Compound & Space group & System & Functional & Remark & Enthalpy relative to the P3m1 phase [meV/atom] \\
\hline
MnCdTe$_2$ & R3m, rhombohedral & 1.5 GPa & PET-OMat-S (machine-learned potential) & - & -0.300 \\
Zn2SSe & R3m & at 3 GPa & PBE+D3(BJ) & doubtful: it includes the strain energy of another functional's geometry & -0.990 \\
ScBN$_2$ & I4$_1$/amd, tetragonal & 5 GPa & DFT-PBEsol & - & -86.81 \\